Crystal  Symmetry  Theory  Shear modulus [GPa]  Young's modulus (Y) [GPa]
CuPt-ordered In0.5Ga0.5P  -  r²SCAN+rVV10  43  108
monoclinic barium iron oxide (Ba3Fe2O6)  P21/c, No. 14  r²SCAN+U  21  55
Li2CaSiS4  I-42m  DFT (r2SCAN)  25  64
tetragonal sodium lithium sulfide (NaLiS)  P4/nmm, No. 129  DFT (r2SCAN)  26  64
orthorhombic FePd4Pt5 intermetallic  Cmmm, No. 65  DFT (r2SCAN)  74  200
tetragonal lanthanum thorium hydride (La2ThH6)  I4/mmm, No. 139  DFT (r2SCAN)  38  97
tetragonal Br2 K2 O1 Rb2  I4/mmm, No. 139  r²SCAN+rVV10  8  22
ZrTi2O  Cmmm  DFT (r2SCAN)  98  242
FeCoB  Fmmm  DFT (r2SCAN)  148  375
MgHgTe2  R3m  DFT (r2SCAN)  14  36
monoclinic scandium nickel silicide (Sc2NiSi)  P21/m, No. 11  DFT (r2SCAN)  56  142
tetragonal palladium indium silicide (Pd5InSi)  P4/mmm, No. 123  DFT (r2SCAN)  58  157
alpha-trimanganese tetraoxide  -  r²SCAN+U  50  133
cubic Mn3Ga intermetallic  Fm-3m, No. 225  DFT (r2SCAN)  40  106
SrNb4O6  P4/mmm  DFT (r2SCAN)  119  299
orthorhombic KAu4Sn6 intermetallic  Fddd, No. 70  DFT (r2SCAN)  24  65